crystal & symmetry & system & theory & result \\
\hline
AgCu$_2$Sn & P4/mmm, no. 123 & - & DFT (LDA) & formation energy per atom 0.09 eV per atom \\
HfZrCN & R3m, no. 160 & under biaxial strain of -1.2% in the (10$\bar{1}$0) plane & DFT-PBE & density of states within about 0.2 eV of the Fermi energy 0.233 states/eV per atom; average electron speed at the Fermi level 8.736 10⁵ m/s \\
TiS$_2$ & P$\bar{3}$m1, no. 164 & under biaxial strain of +1.5% in the (0001) plane & DFT (LDA) & lowest ω$_{opt}$(Γ) (< 0 if imaginary) 168.5 cm-1 \\
CdZnSeTe & P3m1 & +2.4% uniaxial strain along [11-20] & DFT (r2SCAN) & computed direct gap E$_g$,dir 0.303 eV \\